Computed values

the gas-phase dissociation ZnEt(iBu) → ZnEt + iBu; ωB97M-V//ωB97X-D3(BJ) (remark: not checked against measurements); bond dissociation energy at 0 K 2.95 eV
splitting of surface-bound Si2H6 into surface-bound SiH3SiH2 and one hydrogen adatom on the molybdenum/silicon-terminated (110) face of tetragonal MoSi2; harmonic transition-state theory on optB88-vdW//rev-vdW-DF2 (remark: the same calculation in rev-vdW-DF2 missed its lab check on barriers; it probably has a faster way to split); log10 of the reaction probability per collision from the gas (300 °C) 0.0
cobalt disilicide (CoSi2) (Fm-3m), freestanding 1.84 nm thick membrane with (111) surface orientation, made, 18 atomic layers, both faces Si-terminated and cut 0.77 Å above the next Co layer, with 8.2 F atoms/nm² adsorbed in an ordered layer on the top face; RPBE on rescaled r²SCAN geometries (remark: partly reconstructed from the ideal cut); density of states at the Fermi level (per atom of the conductor) 0.425 states/(eV atom)
SiH* → H* + Si* on SiCl-precovered Rh(111) (7.0 SiCl/nm²), 1.01 nm² cell; RPBE//rev-vdW-DF2 (remark: the barrier may be too high, as the path starts above the reactants' lowest state; the layer rearranges into a higher form than its reference, and a lower one may exist; the clean surface's value is doubtful); energy of the transition state less that on the clean surface, both relative to the gas 0.75 eV
copper (Cu) (Fm-3m), migration of a substitutional Fe impurity atom into a neighboring V_Cu, 2.53 Å jump with fractional vector 0, 0.5, 0.5; PBEsol (remark: not checked against measurements); energy barrier 0.77 eV
BN (F-43m), C on B's site next to a vacancy of B, charge -2, atom: C with 4 N at 1.39 to 1.57 Å, part of the defect; PBEsol ΔSCF on r²SCAN geometries (remark: such values missed their lab check); core-level C 1s binding-energy shift (relative to C on N's site at charge -1) 7.05 eV
atomic H adsorbate on the Ru(0001) slab, 1.7 H atoms/nm², most stable site; rev-vdW-DF2; height of H above the clean surface's top atoms 1.09 Å; distance from H to the nearest Ru 1.91 Å; Bader charge of H -0.24 e
α-quartz silicon dioxide (P3_221), mercury incorporated on the silicon sublattice, charge -2, atom: O with 1 Si at 1.57 Å and 1 Hg at 2.13 Å, 2.1 Å from the defect; PBEsol ΔSCF on r²SCAN geometries (remark: such values missed their lab check); core-level O 1s binding-energy shift (relative to the perfect crystal) -3.95 eV